Calculated properties

When Al on In's site next to Mo on In's site in bixbyite In2O3 in Ia-3 (charge +3, C1 symmetry) is calculated with PBEsol at r2SCAN's lattice (remark: the structure may be metastable in r2SCAN; further local modes may be missing), the shortest Al–O bond length at the defect is 1.887 Å. We ran r2SCAN+rVV10 on an Al atom (in AlClHO; bonded to O and Cl, and to 2 O of the surface) of the adsorbed product of the step O-AlMeCl* + H2O → O-AlCl(OH)* + CH4 (earlier: AlMe2Cl monomer binds at O-H and loses Me as CH4) on hexagonal La$_{2}$O$_{3}$(0001) hydroxylated to 10.0 OH groups/nm² (adsorbate coverage of 0.83 per nm²) (remark: one of several forms of this termination; the surface is metastable, as it has a lower form; the product may have lower forms) and found that its Al-O bond distance is 1.73 Å, its Al-Cl bond distance is 2.20 Å, its shortest Al–O bond length to the surface is 1.72 Å, its longest Al–O bond length to the surface is 1.80 Å and its vertical distance above the highest heavy atom of the adsorbate-free surface is 1.1 Å. When a vacancy–aluminum defect pair ($\mathrm{V_{O}}$–$\mathrm{Al_{Sc}}$) in C-type Sc$_{2}$O$_{3}$ (C1 geometry, q = +1) is calculated with RPBE at r2SCAN's lattice, the shortest Al–O bond length at the defect is 1.854 Å.